Calculated properties

[r2SCAN+rVV10] freestanding (010)-oriented Hf0.5Zr0.5O2 thin film 6 cation layers thick, cut from the ferroelectric orthorhombic Pca2_1 phase, polar axis c, Hf and Zr in alternate planes, at -1.5% biaxial strain, bare (remark: not checked against measurements; it may have no barrier to the lower form; only metastable): surface energy per unit area (mean of both faces, relative to the equally strained crystal) = 2.28 J/m^2, excess energy over the strain-free bulk monoclinic polymorph (P21/c) = 669.0 meV per cation, ΔE above the lowest-energy configuration found for the same film = 147 meV per cation, vacuum-level difference ΔE_vac between the two sides (absolute value) = 0.00 eV
[r2SCAN+rVV10] slab model of the tetragonal ZrO2 (101) surface (P42/nmc, free-standing, 6 cation layers), indexed on a 3.6 × 3.6 × 5.2 Å cell, with 2 H2O taken up on each face per 45 Å² cell (remark: this method missed its lab check): surface energy per unit area (mean of both faces, relative to the crystal and free H2O at 0 K) = 0.43 J/m^2, ΔE per adsorbed H2O with respect to the clean film (negative when adsorption is favored) = -1.464 eV